## carbon atom adsorbed on the (0001) surface of ruthenium, C coverage 1.7 atoms/nm², lowest-energy site
BEEF-vdW on rescaled rev-vdW-DF2 geometries results
remark: the same calculation in rev-vdW-DF2 missed its lab check on pure metals
ΔE$_{ads}$(C) vs. CH$_{4}$(g) − 2 H$_{2}$(g) (< 0 exothermic): 1.25 eV

## a-InGaZnO$_{4}$ (cooling rate 3 K/ps), In atom (bonded to 4 O and 1 H; to 5 O without the defect; 1.96 Å from the defect) at an O vacancy holding two H (charge +2; as one H on metal and a hydroxyl; the missing O was bonded to 1 In, 1 Ga and 1 Zn; nearest metals In at 2.0 Å, Ga at 2.0 Å, Zn at 2.5 Å, Zn at 2.9 Å and Ga at 2.9 Å)
LAK on r2SCAN geometries results
remark: such values missed their lab check, which had only other elements; a learned potential made the glass
¹¹⁵In nuclear quadrupole coupling constant (C_Q): -212 MHz

## dissociation of gas-phase YCl$_{3}$(OH$_{2}$) on electron capture into neutral Cl and a loose fragment complex of overall formula YCl$_{2}$(OH$_{2}$)⁻
ωB97M-V//ωB97X-D3(BJ) results
remark: not checked against measurements
reaction threshold energy from thermochemistry at 0 K: 4.66 eV

## the gas-phase ion-pair formation e⁻ + AlHEt → AlH⁻ + C2H5⁺ + e⁻
CCSD(T)//ωB97X-D3(BJ) results
remark: not checked against measurements
reaction threshold energy from thermochemistry at 0 K: 9.57 eV

## H-modified Si(100) (13.5 H atoms/nm² added to the clean p(2×2) buckled-dimer surface), recoil ejection of SiH3 from the surface, outward momentum normal to the surface imparted to the entire SiH$_{3}$ moiety, attached via 1 Si–Si bond with its Si lying 0.90 Å beneath the topmost atom, 1.18 nm² simulation cell, 0 K
r2SCAN+rVV10 on r2SCAN geometries results
remark: the same calculation in r2SCAN missed its lab check on differences between elements' cohesive energies
single-point removal energy of neutral SiH$_{3}$ with no geometry optimization: 3.08 eV

## amorphous SiO$_{2}$ terminated with free OH groups at 1.4 per nm², etch step (*O)3SiF + HF(g) + H2O(g) → (*O)2SiF2 + *OH + H2O(g) (HF breaking the Si-O back bond, with H2O as the proton's relay), Si center, neighbors before reaction F (1.58 Å), O (1.62 Å), O (1.64 Å) and O (1.66 Å), scission of the 1.66 Å bond, 1.45 nm² cell
HSE06-D3(BJ)//r2SCAN+rVV10 results
remark: r2SCAN+rVV10 missed its lab check on barriers; a lower adsorbed state, with the proton already passed, may exist; one patch of a glass that a learned potential made; one site of one small amorphous model; the surface is metastable, as it has a lower form
forward barrier from the adsorbed state: 0.48 eV

## gas-phase reaction GaH2(OEt) → GaH2(OH) + C2H4
transition-state theory on ωB97M-V//PBE0-D3(BJ) results
remark: not checked against measurements
log10 of the high-pressure-limit unimolecular rate constant k∞ in s⁻¹ at 200 °C: -15.8
log10 of the high-pressure-limit unimolecular rate constant k∞ in s⁻¹ at 300 °C: -10.7
log10 of the high-pressure-limit unimolecular rate constant k∞ in s⁻¹ at 400 °C: -7.1

## the gas-phase dissociative electron attachment e⁻ + cyclohexanone → C6H9O (SMILES O=C1[CH]CCCC1) + H⁻
r2SCAN-D4//ωB97X-D3(BJ) results
remark: not checked against measurements
reaction threshold energy from thermochemistry at 0 K: 2.90 eV

## single Sn-for-Rh substitution in the uppermost atomic plane of Rh(110)
RPBE on rescaled rev-vdW-DF2 geometries results
remark: the same calculation in rev-vdW-DF2 missed its lab check on pure metals
substitutional defect formation energy with chemical potentials from solid α-Sn and solid Rh: -2.06 eV

## A15 Mo3Ge (Pm-3n), r2SCAN structure
PBEsol + Boltzmann transport with a constant mean free path results
remark: the same calculation in r2SCAN missed its lab check; the mean Hall coefficient's sign depends on the scattering that is assumed
normal Hall coefficient at 295 K (low field, negative for n-type conduction): -0.570 ×10⁻¹⁰ m³/C

## adsorbate-free Mo(110), C atom (bonded to 3 H and C; one of 2 alike) of intact adsorbed tricarbonyl(2,3-dimethylbutadiene)ruthenium, adsorbate coverage of 0.89 per nm²
PBEsol ΔSCF on r2SCAN+rVV10 geometries results
remark: not checked against measurements; at best metastable, as a reacted form is lower; a charge-transfer final state, so the main line may lie higher
core-level C 1s binding-energy shift (relative to C bonded to 3 H and C in gaseous Ru(dmbd)(CO)3, after adding the adsorbate-free surface's work function): -1.12 eV

## amorphous ternary oxide containing indium and gallium in a mole ratio of 1 to 1, In atom (neighbours O at 2.10, 2.21, 2.22 and 2.28 Å; H at 1.77 Å; nearest metal Ga at 3.29 Å; 1.77 Å from the defect) at interstitial H (charge -1; as H on metal; nearest metals In at 1.8 Å, Ga at 2.7 Å, In at 2.8 Å, Ga at 2.9 Å and Ga at 3.1 Å)
LAK ΔSCF on r2SCAN geometries results
remark: not checked against measurements; a learned potential made the glass; usually not the lowest form at this charge; without the cell's charged background, about 0.2 eV higher per unit of positive charge
In 3d chemical shift in binding energy, referenced to the average of all In sites in the defect-free film: -0.30 eV

## interface between SiO$_{2}$ and Si(001) in model 3, Si dangling bond (backed by three Si, a model of the Pb1 centre) with added F near the interface, 1.1 Å from interface 1 on the Si side
HISS results
remark: one site in one model; the site was built around H, so may be tight; a lower structure may be missing; not checked against measurements
binding energy with respect to atomic F (positive = exothermic binding), q = 0 → 0: 5.45 eV
binding energy relative to an isolated F atom with the Fermi level at the Si valence band maximum (positive = bound): 5.23 eV
binding energy referenced to a single F atom in vacuum (Fermi level midway between the Si VBM and CBM, positive for exothermic binding): 5.45 eV
E$_{bind}$ (isolated F atom reference, E$_{F}$ = E$_{CBM}$(Si), > 0 if bound): 5.45 eV

## interstitial B at the coincidence interface of Al-terminated θ-CuAl2(001) with TiN(001), interfacial solute density of one atom per 0.72 nm², 1:4 surface cells in coincidence at 0°, TiN side strained by 0.3% and 0.3%
RPBE results
remark: not checked against measurements; an idealized interface, with no sites tried inside the TiN
ground-state-site segregation energy from an interstitial site in bulk CuAl$_{2}$ (negative if energetically favourable): -0.23 eV

## gaseous ZrCl4(C2H4), name: tetrachloro(ethylene)zirconium
ωB97M-V//ωB97X-D3(BJ) results
anion energy change on optimisation from the neutral molecule's geometry: -0.80 eV

## cell of 16 MgO formula units in the NaCl structure with 2 Be substituting for Mg, one quasi-random cell, (111) film clamped to the lattice of VN, space group P1, pseudocubic axes a ≤ b ≤ c
r2SCAN+rVV10 results
remark: not checked against measurements
a: 4.123 Å
unit-cell edge length b: 4.123 Å
lattice constant c: 4.131 Å
cell volume per formula unit: 17.55 Å³
maximum angular distortion of the unit cell from 90°: 0.9 degrees

## unsupported 12-cation-layer (101) slab cleaved from ferroelectric o-ZrO$_{2}$ (Pca21), polar along c, F⁻ addition (positive face) paired with O-to-F exchange (negative face), 1 of each per cell, in-plane area 37 Å²
r2SCAN+rVV10 results
remark: not checked against measurements
out-of-plane distance between metal-ion layers 7 and 8, numbered from the positively poled face: 1.825 Å
out-of-plane distance between metal-ion layers 8 and 9, numbered from the positively poled face: 1.842 Å
out-of-plane distance between metal-ion layers 9 and 10, numbered from the positively poled face: 1.800 Å
out-of-plane distance between metal-ion layers 10 and 11, numbered from the positively poled face: 1.937 Å
out-of-plane distance between metal-ion layers 11 and 12, numbered from the positively poled face: 1.655 Å

## diplatinum silicide (I4/mmm), off-center substitutional C at the Si site
r2SCAN + defect scattering theory results
remark: not checked against measurements; may not be converged with the cell's size; spin-orbit coupling would change it
isotropic average of the dilute-limit defect resistivity per at.%: 6.17 μΩ cm per at.%
Δρ$_{0}$,a/c in the dilute limit: 7.29 μΩ cm per at.%
out-of-plane (c-axis) residual resistivity per at.%, dilute limit: 3.93 μΩ cm per at.%

## noncentrosymmetric orthorhombic Pca2₁ polymorph of Hf$_{0.75}$Zr$_{0.25}$O$_{2}$, zero stress, single Hf$_{24}$Zr$_{8}$O$_{64}$ SQS cell, homogeneous polarization switching with polar and spacer layers interchanged
LDA results
remark: not checked against measurements; another path to the same state is lower
ferroelectric switching energy barrier: 138.9 meV per formula unit

## a-Si$_{3}$N$_{4}$ with an areal density of 4.3 per nm² for NH$_{2}$ and 4.3 per nm² for NH, full inhibitor layer of pyrrole (bound by pyrrole → C4H4N* + H*, opening a bond of the surface), A = 1.16 nm², θ = 1.7 molecules nm⁻²
ωB97M-V//r2SCAN+rVV10 results
remark: r2SCAN+rVV10 missed its lab check on layers' densities and losses; one more molecule would fit; one patch of a glass that a learned potential made; sensitive to the site; the slab has a lower form; this layer may not form
reaction energy per molecule, averaged over the layer: -1.60 eV
reaction energy for re-adsorption of the most weakly bound molecule: -1.18 eV

## amorphous multicomponent oxide with In, Ga and Zn cations in a mole ratio of 10:1:1, O atom (bonded to 3 In and 1 Zn at 2.00 to 2.49 Å), pristine structure from quench run 1
r2SCAN with semicore states results
remark: such values missed their lab check; a learned potential made the glass
¹⁷O QCC (C_Q): 1.77 MHz

## Ir(111), with a quarter layer of O in fcc hollows (2×2), surface Ir atom (bonded to 9 Ir, and to C of the adsorbate; 1.1 Å below the adsorbate-free surface's top heavy atom) beside intact adsorbed RuCp2, coverage 0.98 per nm²
PBEsol ΔSCF on r2SCAN+rVV10 geometries results
remark: its lab check passed, but had no case like this; partly dissociated, with a bond stretched by over 18%
Ir 4f7/2 core-level binding energy relative to E$_{F}$ (calibrated against one experimental peak): 60.49 eV
XPS chemical shift of Ir 4f7/2 from the substrate component: -0.32 eV

## gas-phase dissociative electron attachment e⁻ + CF3CHFCF3 → i-C3F7 + H⁻, parent molecule: 1,1,1,2,3,3,3-heptafluoropropane
r2SCAN-D4//ωB97X-D3(BJ) results
remark: not checked against measurements
reaction threshold energy from thermochemistry at 0 K: 3.40 eV

## tin–platinum neutral-atom pair in isolation, lowest state found, classical two-body scattering using the repulsive portion of V(R), COM collision energy
scalar-relativistic r2SCAN results
remark: not checked against measurements
momentum-transfer cross section at 100 eV: 5.66 Å²
momentum-transfer cross section at 300 eV: 3.75 Å²
momentum-transfer cross section at 1000 eV: 2.17 Å²
momentum-transfer cross section at 3000 eV: 1.22 Å²